Simulation summary

At the PET-OMAD-S+D3(BJ) (machine-learned potential) level, a 2D sheet of Mo1 Se1 Te1 (space group P-3m1, no. 164) (number of layers: 1) shows a formation enthalpy of -0.26 eV/atom.